Calculated properties

r2SCAN+rVV10 run on orthorhombic Ca₃SiO(110) on top of TiO₂(110) [P4₂/mnm] finished: W_sep = 1.56 J/m², minimum atom–atom distance between film and substrate = 2.24 angstrom, dipole-induced potential shift at the interface = -2.18 eV
r2SCAN+rVV10 with HSE06 band edges run on rhombohedral CrGeTe₃(0001) on a trigonal La₂O₃(0001) substrate finished: valence band lineup (CrGeTe₃ measured from La₂O₃) = 1.15 eV